1. Al$_{3}$Ag$_{2}$Co [No. 156], substitutional B on the Al site (BAl) (site 3 of 3), 1 in 12: GGA-PBE D(E) averaged from about 0.4 eV below to about 0.4 eV above E$_{F}$ 0.476 states/eV per atom, spin polarisation in the vicinity of the Fermi level -3.81 %, net magnetic moment of the simulation cell (spin only) 0.349 Bohr magnetons, largest atomic spin magnetic moment 0.178 Bohr magnetons